First-principles data

Crystal, Case, Method, Remark, Result
clean tungsten (110) surface, "reaction HfCp(OMe)3 → C8H13HfO3* + H* (by C-H scission; HfCp(OMe)3 = (cyclopentadienyl)trimethoxohafnium) at a full inhibitor layer of acetylacetone (enol) (bound by Hacac → C5H7O2* + ½ H2; 2.7 per nm²), less one molecule per cell,, 1.48 nm² periodic slab, gas held at 10 Pa", transition-state theory on optB88-vdW//r²SCAN+rVV10, "not checked against measurements; from a constrained structure, not a true saddle; other bonds change too; with estimated vibrations", "log10 of the net turnover frequency in s⁻¹ at 150 °C, neglecting competing reactions -0.7; log10 of the net turnover frequency in s⁻¹ at 250 °C, neglecting competing reactions 1.0; log10 of the net turnover frequency in s⁻¹ at 350 °C, neglecting competing reactions -0.3"
clean copper (111) surface, "reaction EtSH → SH* + C2H5* (EtSH = ethanethiol), 0.88 nm² periodic slab, gas held at 10 Pa", transition-state theory on optB88-vdW//r²SCAN+rVV10, "r2SCAN+rVV10 missed its lab check on sticking probabilities; the product can fall back, so it assumes a further step that takes 1 s; with estimated vibrations", "log10 of the net turnover frequency in s⁻¹ at 150 °C, neglecting competing reactions -5.9; log10 of the net turnover frequency in s⁻¹ at 250 °C, neglecting competing reactions -7.2; log10 of the net turnover frequency in s⁻¹ at 350 °C, neglecting competing reactions -8.1; log10 of the net turnover frequency in s⁻¹ at 450 °C, neglecting competing reactions -8.7"
non-crystalline Si3N4 with 4.3 surface NH2 and 4.3 surface NH per square nanometer, "reaction N-H* + Ru(tmm)(CO)3 → N-Ru(CO)3(tmm·H)* (Ru(tmm)(CO)3 = tricarbonyl(trimethylenemethane)ruthenium) at a full inhibitor layer of CF3COOH (bound by CF3COOH + NH2* → C2O2F3* + NH3; 3.4 per nm²), 1.16 nm² periodic slab, gas held at 10 Pa", transition-state theory on ωB97M-V//r²SCAN+rVV10, "not checked against measurements; from a constrained structure, not a true saddle; its edge-sharing tetrahedra may be unusually reactive; one patch of a glass that a learned potential made; the product can fall back, so it assumes a further step that takes 1 s; the slab has a lower form; the true top may be higher; with estimated vibrations", "log10 of the net turnover frequency in s⁻¹ at 150 °C, neglecting competing reactions -21.8; log10 of the net turnover frequency in s⁻¹ at 250 °C, neglecting competing reactions -19.8; log10 of the net turnover frequency in s⁻¹ at 350 °C, neglecting competing reactions -18.8"
amorphous SiO2 with 4.1 OH per nm², "reaction [C2H3O2]* + Mo(CO)6 → [C2H3O2]Mo(CO)5* + CO at a full inhibitor layer of acetic acid (bound by AcOH + OH* → C2H3O2* + H2O; 3.4 per nm²), less one molecule per cell,, 1.45 nm² cell, gas at 10 Pa", transition-state theory on ωB97M-V//r²SCAN+rVV10, not checked against measurements; one patch of a glass that a learned potential made; the slab has a lower form; with estimated vibrations, "log10 of the net turnover frequency in s⁻¹ at 150 °C, neglecting competing reactions -9.0; log10 of the net turnover frequency in s⁻¹ at 250 °C, neglecting competing reactions -7.2; log10 of the net turnover frequency in s⁻¹ at 350 °C, neglecting competing reactions -5.9"